First-principles data

Formula, Space group, System, Functional, Remark, Result
beryllium selenide (BeSe), P3̄m1, -, DFT (LDA), -, volume 17.5 Å^3/atom
intermetallic Ni₅Cu(110) surface, P4/mmm, thickness t = 3.5 Å, DFT-PBEsol, -, D(E) averaged from about 0.2 eV below to about 0.2 eV above EF 1.689 states/eV per atom; maximum site-projected spin moment 0.748 μ_B
HgPH₃, P2₁/m, "2D sheet, 1-layer-thick film", rVV10, -, energy of cleavage 0.28 J m⁻²
body-centered cubic V(101̄1) surface, -, thickness t = 10.2 Å, DFT-r2SCAN, -, average nearest-neighbour interatomic distance 2.496 angstrom; vertical distance between the film's topmost and bottommost nuclei 8.149 angstrom; minimum interatomic distance 2.477 angstrom
L12 TaIr₃(311) surface, -, thickness t = 5.9 Å, DFT-HSE06, doubtful: it includes the strain energy of another functional's geometry, γ_surf 3.84 J m⁻²
ordered Mg₀.₇₅Zn₀.₂₅O, Imm2, "Ga-for-Zn substitution (Ga_Zn), 1/8 substitution", DFT-r2SCAN, -, lattice constant a 3.487 angstrom; lattice constant b 8.481 angstrom; c lattice constant 6.021 angstrom; average bond length at the dopant site (5 nearest neighbors) 1.975 angstrom; atomic volume change ΔΩ/Ω0 0.549 %
magnesium cadmium zinc sulfide (MgCd₂ZnS₄), R3m, "(112̄0) surface, thickness t = 4.0 Å", HISS, -, IP 7.07 eV
scandium copper selenide (Sc₂CuSe), Cmcm, "(001) surface, thickness t = 11.6 Å", DFT-HSE06, -, D(E) averaged from about 0.2 eV below to about 0.2 eV above EF 0.355 states/eV per atom
MgZn₆Se₅Te₂, R3m, "neutral Se vacancy defect (v_Se) (site 5 of 5), 42-atom supercell, elemental reference states", DFT (LDA), doubtful: it includes the strain energy of another functional's geometry, E_form 4.12 eV
GdAlO₃ perovskite(100) surface, Pnma, thickness t = 8.0 Å, DFT-r2SCAN, -, γ_surf 1.66 J m⁻²
Nb₂TaVGe₄Sb₄, I4mm, -, DFT-r2SCAN, -, heat of formation -0.27 eV atom⁻¹
intermetallic Sc₂IrCoGa₄(010) surface, Amm2, thickness t = 4.1 Å, DFT-PBEsol, -, workfunction 4.30 eV
Bi₃SbSe₃Te₃, Cm, "Pb-for-Bi substitution (Pb_Bi) (site 2 of 3), 1/9 substitution", r²SCAN+D3(BJ), "doubtful: the moment doesn't fit the electron count, so bands are partly filled on this k-mesh", net μ_spin per cell 0.556 μ_B; maximum site-projected spin moment 0.075 μ_B
MgCd5Se6, R3, -, LMBJ, -, theoretical widest DOS gap near the Fermi level EF 2.273 eV; theoretical highest occupied to lowest unoccupied eigenvalue gap 2.273 eV
Mg3Ru, I4/mmm, "(100) surface, 8.2 Å film", DFT-PBEsol, -, workfunction 3.58 eV
Y₂CI₂, R3̄m, "Si-for-C substitution (Si_C), 1/7 substitution", HSE06+D3(BJ), -, substitutional energy -0.10 eV
Sc₆ZnGeN₈, P4̄2m, -, r²SCAN+D3(BJ), -, theoretical widest DOS gap near the Fermi level EF 2.244 eV; theoretical highest occupied to lowest unoccupied eigenvalue gap 2.244 eV
GaAlAsSb(100) surface, Pmm2, thickness t = 18.8 Å, HISS, -, theoretical lowest direct band-gap energy E_dir 1.539 eV
intermetallic Nb₁₄ZnSn, P4/mmm, "neutral Nb vacancy defect (v_Nb) (site 5 of 5), 32-atom supercell, elemental reference states", DFT-HSE06, doubtful: it includes the strain energy of another functional's geometry, E_form 2.70 eV
yttrium silver sulfide (YAgS₂), C2, "(100) surface, thickness t = 6.6 Å", r²SCAN+D3(BJ)-ATM, -, CBM depth below vacuum 3.39 eV
intermetallic RhPtCu₄(110) surface, P4/mmm, thickness t = 7.7 Å, WC, -, D(E) averaged from about 0.2 eV below to about 0.2 eV above EF 0.948 states/eV per atom
intermetallic Mo₇Ag, P4/mmm, "neutral Ag-on-Mo antisite (Ag_Mo) (site 3 of 3), supercell size: 32 atoms", r²SCAN+SOC, -, D(E) averaged from about 0.4 eV below to about 0.4 eV above EF 0.801 states/eV per atom
potassium titanium tin oxide (K₂TiSnO₆), P4mm, -, DFT-PBEsol, -, D(E) averaged from about 0.4 eV below to about 0.4 eV above EF 0.691 states/eV per atom; degree of spin polarisation around EF -36.63 %; maximum site-projected spin moment 0.444 μ_B
V6Mo, C2/m, -, PET-MAD-S 1.6 (machine-learned potential), -, modulus of rigidity (Hill average) 38.29 GPa; modulus of elasticity (Hill average) 105.5 GPa; ν (Hill average) 0.378; longitudinal sound velocity vl (polycrystalline) 5.321 km s⁻¹; isotropic aggregate VS 2.356 km s⁻¹; Debye temperature derived from elastic moduli 329.9 K